Computed values

MS2 gives MnTe (P6₃/mmc, No. 194) (remark: not the ground state) a magnetic moment per atom of 2.06 Bohr magnetons per atom. PBE predicts that CoAgAl (P3m1) (+0.8% biaxial strain in the (0001) plane) has a magnetic moment per atom of 0.35 Bohr magnetons per atom. PBEsol predicts that MoFe (Cmme, No. 67) (+1% uniaxial strain along [100]) has a magnetic moment per atom of 1.05 Bohr magnetons per atom. r2SCAN gives Fe₆PtPd (P4/mmm, No. 123) a magnetic moment per atom of 2.27 Bohr magnetons per atom.